Computed values

Formula, Case, Theory, Remark, Quadrupole coupling C_Q of ¹⁷O [MHz]
amorphous InGaZnO4 of low density (5.24 g/cm³), "O atom (bonded to 1 In, 1 Ga and 1 Zn; 2.33 Å from the defect) at interstitial H (charge -1; as a hydroxyl; nearest metals Zn at 2.4 Å, Zn at 2.4 Å, Ga at 2.7 Å, In at 3.0 Å and Zn at 3.4 Å)", LAK on r2SCAN geometries, "such values missed their lab check; a learned potential made the glass; metals trap two of the electrons, and in HSE06 such forms are almost never as stable as charge +1; includes a lasting rearrangement of the glass", -3.98